First-principles data

According to hybrid DFT (HSE06), the (0001) surface of CaSnO3 (R-3) (ending in Ca over 3 O, from the bulk band edges) has an EA of 0.35 eV. At the r2SCAN+rVV10 level, the (110) surface of AgMg2AlSe4 (I-42m) (ending in AgAlSe2 over Se, from the bulk band edges) shows an EA of 3.89 eV. According to r2SCAN+U, the (100) facet of Mo2O6W (P4_2/mnm) (O-terminated, with 2 O beneath, from the bulk band edges) has an EA of 5.14 eV. At the r2SCAN+rVV10 level, the (010) facet of strontium selenogallate (Cccm) (terminated by half a plane of Sr, with Se beneath, from the bulk band edges) shows an EA of 2.22 eV. According to hybrid DFT (HSE06), the (10-11) facet of PbSb2O6-type calcium metaantimonate (P-31m) (O-terminated, with O and Sb beneath, from the bulk band edges) has an EA of 4.10 eV. At the hybrid DFT (HSE06) level, the (011) surface of Ca2P2Se6 (P21/c) (ending in CaSe over Se, from the bulk band edges) shows an EA of 2.91 eV. According to hybrid DFT (HSE06), the (010) surface of Hg2ZnTe3 (Cc) (ending in Te over HgZnTe, from the bulk band edges) has an EA of 4.65 eV. According to hybrid DFT (HSE06), the (01-12) facet of ordered Zr0.5Ti0.5F3 (R-3m) (F-terminated, with ZrTiF4 beneath, from the bulk band edges) has an EA of 2.52 eV. According to hybrid DFT (HSE06), the (001) surface of LaNbO4 (I41/a) (ending in 2 O over LaNb, from the bulk band edges) has an EA of 2.29 eV. According to r2SCAN+rVV10, the (101) facet of Mg2Te3Zn (Cc) (Mg2Te3Zn-terminated, with Mg2Te3Zn beneath, from the bulk band edges) has an EA of 3.26 eV. According to hybrid DFT (HSE06), the (10-2) surface of TbMoO4F (P21/c) (ending in O over F and 2 O, from the bulk band edges) (remark: 4f levels left out) has an EA of 3.60 eV. According to hybrid DFT (HSE06), the (001) surface of Ag2In2SeS3 (C2) (ending in Ag over Se, from the bulk band edges) has an EA of 4.71 eV. At the hybrid DFT (HSE06) level, the (111) facet of rock-salt lead(II) selenide (Fm-3m) (terminated by half a plane of Pb, with Se beneath, from the bulk band edges) shows an EA of 3.33 eV. When PbSe (Fm-3m) is measured, the electron affinity is 4.2 eV. At the hybrid DFT (HSE06) level, the (11-1) facet of Ag2MnO4Zn (P2/m) (O-terminated, with O and Ag2ZnMn beneath, from the bulk band edges) shows an EA of 4.31 eV. At the DFT (r2SCAN) level, the (203) facet of tantala (Pmma) (terminated by 2 O, with TaO2 beneath, from the bulk band edges) shows an EA of 3.98 eV. Measurements on Ta2O5 (phase not stated) find an electron affinity of 3.3 eV. According to DFT (r2SCAN), the (001) facet of tetragonal copper(II) chromite (I4_1/amd) (Cu-terminated, with Cr2O4 beneath, from the bulk band edges) has an EA of 4.23 eV. At the DFT (r2SCAN) level, the (010) facet of BaO6PbSi2 (Cmcm) (Ba-terminated, with 4 O beneath, from the bulk band edges) shows an EA of 0.29 eV. According to hybrid DFT (HSE06), the (100) facet of P2S7 (P2_1/c) (S-terminated, with S beneath, from the bulk band edges) has an EA of 3.98 eV. According to DFT (r2SCAN), the (100) facet of Al4Bi2O9 (Pbam) (Bi-terminated, with AlO2 beneath, from the bulk band edges) has an EA of 1.77 eV. At the hybrid DFT (HSE06) level, the (100) facet of Mg2O4Ru (P4_122) (terminated by half a plane of O, with 2 Mg beneath, from the bulk band edges) shows an EA of 3.21 eV. According to DFT (r2SCAN), the (0001) facet of F6IrZn (R-3) (terminated by half a plane of Zn, with 3 F beneath, from the bulk band edges) has an EA of 7.39 eV. At the r2SCAN+rVV10 level, the (110) facet of ordered Cd0.5Zn0.5Te (I-42d) (Te-terminated, with CdZn beneath, from the bulk band edges) shows an EA of 3.99 eV. According to DFT (r2SCAN), the (100) facet of Ba2O8Pt3 (C2/m) (Ba-terminated, with 3 O beneath, from the bulk band edges) (remark: The ionisation energy lies outside the usual range, so it may be wrong) has an EA of 0.61 eV. According to hybrid DFT (HSE06), the (110) facet of Ba2F2O2 (C2/m) (BaF-terminated, with O beneath, from the bulk band edges) has an EA of -1.23 eV.